First-principles data

α-cristobalite SiO₂(101) with a single-silanol surface concentration of 4.9 × 10¹⁴ cm⁻², reaction Mg-O-H* + AlMe3 → Mg-O-AlMe2* + CH4 (next cycle's ligand exchange; following O-H* + MgCp2 → O-Mg(C5H5)* + CpH and then O-Mg(C5H5)* + H2O → O-Mg(OH)* + CpH; the grafted Mg is bonded to two O and one OH of the surface), computational cell spanning 1.63 nm^2 by r2SCAN+rVV10 (remark: the reference surface relaxed to a lower form; the starting fragment isn't quite the equation's; the surface rearranged as it relaxed; charges from the smooth valence density) => Bader atomic charge on the reacting O centre at the saddle point -1.50 e, Bader atomic charge on the reacting H centre at the saddle point 0.43 e, Bader atomic charge on the reacting Al centre at the saddle point 2.34 e, Bader atomic charge on the reacting C centre at the saddle point -0.47 e